DFT results

LiRhSi2O6 [C2/c] by r2SCAN meta-GGA => shear modulus of elasticity 75 GPa, Young's modulus 190 GPa
NbGe [P213], (2 1 0) slab by r2SCAN meta-GGA => work function 4.41 eV
LiRuO3 [C2/c] by r2SCAN meta-GGA => bulk modulus B_0 91 GPa
Rb2SnO3 [Cmcm] by HSE06 hybrid DFT => computed E_g (direct) 3.93 eV, computed band gap in the presence of spin-orbit coupling 3.93 eV
Zn2P [P-3m1], (10-11) surface by r2SCAN meta-GGA => adsorption energy of the undissociated H2O molecule with the r²SCAN meta-GGA -0.52 eV
La2AcBC2N [Cmcm] by r2SCAN meta-GGA => magnetization M 0.00 μB/atom
V4Au2C3 [R-3m] by r2SCAN meta-GGA => volume 11.4 Å³ per atom
Sr2YS3 [I4/mmm] by r2SCAN+rVV10 => bulk modulus B_0 68 GPa
Cu4Mg4NiO9 [C2/m] by HSE06 hybrid DFT => computed band-gap energy 3.11 eV
BaTi8NbGa26AlO5 [I4mm] by r2SCAN meta-GGA => volume 14.8 Å³ per atom
La3SnO [Pm-3m], (100) surface by r2SCAN+rVV10 => E_surf 0.99 J/m2
Pr3Fe2Sb6 [P2/c] by r2SCAN meta-GGA => density 7.16 g/cm³, formation energy with respect to competing phases 45 meV per atom, DOS at the Fermi level 0.30 per eV per atom